{"formula": "MgZnGeO₄", "sg": "Imma", "xc": "GGA-PBEsol", "remark": "doubtful", "direction-averaged hole mass mh (harmonic mean) [m0]": 1.354}
{"formula": "Hf₂WTiO₈", "sg": "Cmm2", "xc": "GGA-PBEsol", "V/N [Å3/atom]": 11.7}
{"formula": "Sc₈BiSbTe₆", "sg": "Fmm2", "xc": "HISS", "remark": "doubtful: it includes the strain energy of another functional's geometry", "mixing energy relative to Sc₄SbTe₃ and Sc₄BiTe₃ in the Pmm2 structure [meV/atom]": -0.295}
{"formula": "AgAlS₂ (silver aluminium sulfide)", "sg": "P3m1", "case": "Se on the S site (4-fold site), 12.5% Se", "xc": "SCAN+rVV10", "theoretical widest band gap in the vicinity of the Fermi level [eV]": 2.049, "theoretical energy separation between the highest filled and lowest empty states [eV]": 2.049, "measured": "undoped AgAlS2 (chalcopyrite, I-42d): band gap 3.13 eV"}